Simulation summary

[ωB97M-V/SMD//B3LYP-D4] the aqueous cleavage of the Si-Si bond of SiH2(OH)-Si(OH)3 (a cluster model of silicon) by HF2⁻, 3 further explicit waters, etchant at 1 mol/L, associative path (remark: this method missed its lab check): electronic energy of the reactant complex relative to the separated reactants = -65.3 kJ/mol, electronic energy of the first transition state relative to the separated reactants (Si-F forms and H transfer) = -17.0 kJ/mol, electronic energy of the first intermediate relative to the separated reactants (adduct) = -80.1 kJ/mol, electronic energy of the second transition state relative to the separated reactants (Si-F forms) = -9.9 kJ/mol, electronic energy of the second intermediate relative to the separated reactants (adduct) = -39.4 kJ/mol, electronic energy of the third transition state relative to the separated reactants (Si-Si breaks) = -8.2 kJ/mol
[r2SCAN+rVV10] polar orthorhombic (Pca21) Hf0.5Zr0.5O2 with Al on 6.25% of the cation sites and compensating vacancies on 1.56% of the O sites, in-plane cell vectors of the polar phase's (001) plane scaled by 0% biaxial strain, own orientation of lowest energy, one special quasi-random Hf15Zr15Al2O63 cell: effective coordination number of O = 3.3, mean bond length of O = 2.113 Å
[LC-ωPBE-D3(BJ)/SMD//B3LYP-D4 with no outer waters] aqueous conversion of [TiF5(H2O)]²⁻ (octahedral, doublet) to [TiF5]²⁻ (trigonal bipyramidal, doublet), liquid water as the balancing species (remark: not checked against measurements): standard Gibbs energy change at 25 °C = 1.3 kJ/mol
[DFT-r2SCAN] a-InZnO (In:Zn = 1:5), Zn atom (bonded to 4 O; 3.42 Å from the defect) at interstitial H (charge -1; as H on metal; nearest metals Zn at 1.6 Å, In at 2.1 Å, Zn at 2.6 Å, Zn at 3.2 Å and Zn at 3.2 Å) (remark: not checked against measurements; a learned potential made the glass; usually not the lowest form at this charge; without the cell's charged background, about 0.2 eV higher per unit of positive charge; with the core hole its sign may differ): initial-state Zn 1s binding-energy shift (relative to its element's mean in the defect-free film) = 0.04 eV, initial-state Zn 1s binding-energy shift (relative to the same atom without the defect) = -0.03 eV
[DFT-HSE06] Zn_Hf point defect close to the interface of amorphous HfO2 on amorphous InGaZn4O7, layer: amorphous HfO2, distance from interface 1: 1.0 Å, bonded atoms: 5 O (remark: one site in one model; a metastable level; this method missed its lab check): transition level above valence band of amorphous InGaZn4O7 (+2/+1) = 1.47 eV, transition level below conduction band of amorphous InGaZn4O7 (+2/+1) = 1.01 eV, transition level above valence band of amorphous HfO2 (+2/+1) = 1.20 eV, transition level below conduction band of amorphous HfO2 (+2/+1) = 4.36 eV, transition level above valence band of amorphous InGaZn4O7 (+1/0) = 1.20 eV, transition level below conduction band of amorphous InGaZn4O7 (+1/0) = 1.27 eV
[ωB97M-V//ωB97X-D3(BJ)] gaseous GeBr4, name: germanium tetrabromide: change in the cation's energy on relaxing from the neutral's geometry = -0.69 eV, change in the anion's energy on relaxing from the neutral's geometry = -0.95 eV
[TASK on r2SCAN+rVV10 geometries] 2H-WSe2 (P63/mmc) with P on 1.56% of the Se sites (5.0×10²⁰ cm⁻³), bulk layered crystal, periodic array of neutral dopants, at the undoped r2SCAN+rVV10 lattice, no spin-orbit coupling (remark: the same calculation in HSE06 missed its lab check): optical effective mass along c (undoped host with as many holes in rigid bands) = 1.17 m_e, optical effective mass perpendicular to c (undoped host with as many holes in rigid bands) = 0.732 m_e
[optB88-vdW//rev-vdW-DF2] O2 adsorbed on Rh(211) (remark: the same calculation in rev-vdW-DF2 missed its lab check on binding energies; some starts fell apart, so it may be short-lived): harmonic free energy of adsorption at 10 Pa (200 °C) = -1.04 eV, harmonic free energy of adsorption at 10 Pa (300 °C) = -0.79 eV, harmonic free energy of adsorption at 10 Pa (400 °C) = -0.55 eV
[ωB97M-V/SMD//B3LYP-D4] third transition state in the aqueous cleavage of the Si-N bond of Si(NH2)2(OH)-N(SiH3)2 (a cluster model of silicon nitride) by acid hydrolysis with H3O⁺, 3 further explicit waters, etchant at 1 mol/L, associative path; at this point: Si-O forms: Si-N Wiberg bond order (bond to the leaving group) = 0.67, intrinsic atomic orbital charge on the central Si = 1.77 e, intrinsic atomic orbital charge on the leaving N = -1.33 e, Si-O Wiberg bond order (forming bond) = 0.17
[rev-vdW-DF2] Ga on Mo's site in free-standing monolayer 2H-MoS2 (remark: such values missed their lab check): transition level above valence band (+1/0) = -0.01 eV, transition level below conduction band (+1/0) = 1.73 eV, transition level relative to the vacuum level (+1/0) = -6.17 eV, transition level above valence band (0/-1) = 1.01 eV, transition level below conduction band (0/-1) = 0.72 eV, transition level relative to the vacuum level (0/-1) = -5.15 eV
[LAK on r2SCAN geometries] non-crystalline InGaZnO4, O atom (bonded to 1 In, 1 Ga and 2 Zn; 2.88 Å from the defect) at an O vacancy holding two H (charge 0; as two H on metals; the missing O was bonded to 1 Ga and 2 Zn; nearest metals Zn at 1.5 Å, Zn at 2.7 Å, Zn at 2.8 Å, Zn at 3.5 Å and Ga at 3.5 Å) (remark: such values missed their lab check; a learned potential made the glass; the structure isn't a minimum in HSE06; includes a lasting rearrangement of the glass; the sign means little, as η is near 1): quadrupole coupling C_Q of ¹⁷O = 3.69 MHz
[r2SCAN-D4//ωB97X-D3(BJ)] gaseous Fe(allyl), name: (allyl)iron (remark: not checked against measurements): anion vertical detachment energy = 1.10 eV
[r2SCAN+rVV10] α-cristobalite SiO2(101) slab bearing 4.9 single silanols (≡Si-OH) per square nanometer of surface, gain peak (mostly the O-H stretch of hydrogen-bonded OH bonded to Si) in the infrared difference spectrum (after less before, reacting groups only, field normal to the surface, 20 cm-1 line width) of the step Mo(CO)6 → Mo(CO)5* + CO, 1.6 nm² surface cell (remark: such values missed their lab check in r2SCAN+rVV10; the product may have lower forms): harmonic wavenumber = 3715 cm-1
[DFT-r2SCAN] Li dissolved interstitially in amorphous silicon nitride SiN:H with 20% H, total cell charge +1, mean over cells of the lowest-energy site (remark: this method missed its lab check; the glass is a bond-switching model): distance from Li to its nearest atom = 1.97 Å
[binary-encounter-Bethe (BEB) theory on Hartree-Fock orbitals with an ωB97M-V threshold] gaseous Se(OEt)2, name: diethoxoselenium (remark: not checked against measurements): electron-impact ionization rate coefficient (Maxwellian electrons, kT = 2 eV) = 4.7e-16 m³/s, electron-impact ionization rate coefficient (Maxwellian electrons, kT = 3 eV) = 3.3e-15 m³/s, electron-impact ionization rate coefficient (Maxwellian electrons, kT = 5 eV) = 2.1e-14 m³/s, electron-impact ionization rate coefficient (Maxwellian electrons, kT = 10 eV) = 1.1e-13 m³/s
[DFT-r2SCAN] Ce:ZrO2 in the antipolar Pbca phase, 6.25 cation% Ce, in-plane cell vectors of the polar phase's (111) plane scaled by -2% biaxial strain, own orientation of lowest energy, one special quasi-random Zr30Ce2O64 cell (remark: not checked against measurements): shortest edge of the pseudocubic cell = 5.047 Å, middle edge of the pseudocubic cell = 5.087 Å, longest edge of the pseudocubic cell = 5.249 Å